HSE06 predicts that Y on Al's site next to a vacancy of N in wurtzite AlN (P63mc) (charge +2, spin 1/2, about Cs symmetry, nucleus: Al with 4 N at 1.88 to 1.94 Å, 2.95 Å from the atom with the most spin, mean of 2 alike) (remark: rough, as it's sensitive to the k-mesh; the isotropic part lacks core polarization) has a ²⁷Al principal hyperfine constant A$_{ii}$ (smallest in magnitude) of 11.6 MHz, a principal ²⁷Al hyperfine coupling of second-largest magnitude of 11.8 MHz and a largest-magnitude principal component of A(²⁷Al) of 13.5 MHz.

HSE06 gives the vacancy-hydrogen pair (V$_{\mathrm{Al}}$–H$_{\mathrm{i}}$) in theta-Al$_2$O$_3$ (charge -1, spin 1/2, on the Al site with 4 O at a mean 1.77 Å, about Cs symmetry, nucleus: Al with 6 O at 1.87 to 1.97 Å, part of the defect, 3.56 Å from the atom with the most spin) (remark: the isotropic part lacks core polarization) a ²⁷Al principal hyperfine constant A$_{ii}$ (smallest in magnitude) of 0.33 MHz, a principal ²⁷Al hyperfine coupling of second-largest magnitude of -0.95 MHz and a largest-magnitude principal component of A(²⁷Al) of -0.97 MHz.